| crystal | space group | system | method | remark | E_surf [J/m^2] |
|---|---|---|---|---|---|
| SrPdAl6 | P4/mmm | (211) surface | DFT (r2SCAN) | - | 1.18 |
| Tb16FeP15 | Im-3m, #229 | (100) face | DFT (PBEsol) | - | 0.87 |
| GdZnGa | P6_3/mmc, #194 | (11-24) face | DFT (r2SCAN) | - | 1.26 |
| ordered Mg0.5Cd0.5Te | R3m, #160 | (01-15) face | DFT (r2SCAN) | may be polar | 0.45 |
| Na2Ga7Ge | P-4m2, #115 | (100) face | r2SCAN+rVV10 | - | 0.73 |
| ordered ZnSiSb0.5P1.5 | C2, #5 | (11-1) face | DFT (r2SCAN) | - | 0.80 |
| BaLa2ZnO5 | I4/mcm, #140 | (111) face | r2SCAN+rVV10 | - | 1.21 |
| RhPtBe2 | Fm-3m, #225 | (110) face | DFT (r2SCAN) | - | 2.50 |
| SrZn2As2 | Pnma, #62 | (101) face | DFT (r2SCAN) | perhaps lowered by a distortion | 0.71 |
| ordered Mg0.5Zn0.5S | Pna2_1, #33 | (010) face | r2SCAN+rVV10 | - | 0.67 |
| TbAg4Cd | F-43m, #216 | (211) face | DFT (r2SCAN) | - | 1.10 |
| Na2SiN2 | Ibam, #72 | (110) face | DFT (r2SCAN) | - | 0.68 |
| MnFe8 | I4/mmm, #139 | (001) face | DFT (r2SCAN) | - | 1.79 |
| Mg2GaAsN4 | Pmn2_1, #31 | (110) face | DFT (r2SCAN) | - | 1.46 |
| Y5ScN6 | C2/m | (131) surface | r2SCAN+rVV10 | - | 1.33 |
| ZnMoN2 | P6_3mc, #186 | (20-25) face | DFT (r2SCAN) | - | 2.30 |
| La8Sc7MoO24 | P-1, #2 | (01-1) face | DFT (r2SCAN) | may be polar | 1.50 |
| Ti4TaN4 | I4/m, #87 | (001) face | DFT (LDA) | - | 1.87 |
| Fe5Ni2 | I4/mmm, #139 | (001) face | DFT (r2SCAN) | - | 2.51 |
| Sc4AsTe3 | Cmmm, #65 | (010) face | r2SCAN+rVV10 | - | 0.64 |
| Sc2SbS | Pnma, #62 | (013) face | r2SCAN+rVV10 | - | 1.12 |
| NaBa16Cu31O32 | C2/m, #12 | (10-1) face | DFT (r2SCAN) | may be polar | 0.83 |
| Hf2Mn | I4/mcm, #140 | (110) face | r2SCAN+rVV10 | perhaps lowered by a distortion | 2.22 |
| CoPt8 | I4/mmm, #139 | (211) face | DFT (r2SCAN) | - | 2.02 |